Calculated properties

monoclinic LiLu2RuO6 (P2_1/c, monoclinic)
functional: hybrid DFT (HSE06)
mean distance from the Lu site to its 8 nearest neighbours: 2.390 Å